First-principles data

When ordered Hf0.5Zr0.5SeTe (space group P-3m1) (-0.5% biaxial strain in the (0001) plane) is calculated with optB88-vdW, the average volume per atom is 28.4 A^3/atom.